Computed values

With rev-vdW-DF2, we obtain for MoCl5* → MoCl4* + Cl* on Mo(110) precovered with 14.3 Al/nm² (A = 1.12 nm²) (remark: this method missed its lab check on clean surfaces' barriers; it may split as it lands) an activation energy (Ea) relative to the adsorbed reactant state of 0.06 eV.
Calculations on CH3OH* dissociation to CH2OH* + H* on PF3/Rh(111) with 3.0 PF3 species/nm² (A = 1.01 nm²) with optB88-vdW//rev-vdW-DF2 (remark: the same calculation in rev-vdW-DF2 missed its lab check on clean surfaces' barriers) yield an activation energy (Ea) relative to the adsorbed reactant state of 0.78 eV, an Ea of the reverse step, with the products adsorbed apart as the reference of 0.79 eV and a change in transition-state energy from the clean surface, with both energies relative to the gas of -0.17 eV.
Calculations on the reaction cyclo[CCCHCH(O)CH]* → CHCCCHCHO* on Ir(100) with rev-vdW-DF2 (remark: this method missed its lab check) yield an activation energy (Ea) relative to the adsorbed reactant state of 1.05 eV.
With rev-vdW-DF2, we obtain for the reaction Ru(hfac)2(CO)2* → Ru(CF3C(O)CC(CF3)O)(hfac)(CO)2* + H* on Ru(0001) precovered with 3.8 CO per nm² (1.59 nm² cell, hfac: hexafluoroacetylacetonate) (remark: this method missed its lab check on clean surfaces' barriers; the barrier may be too high, as the path starts above the reactants' lowest state) an activation energy (Ea) relative to the adsorbed reactant state of 1.10 eV and a change in transition-state energy from the clean surface, with both energies relative to the gas of 0.30 eV.